Simulation summary

monoclinic PtNiGeSi (P21/m), (010) surface plane, film 5.4 angstroms in thickness / GGA-PBEsol / electron work function: 4.67 eV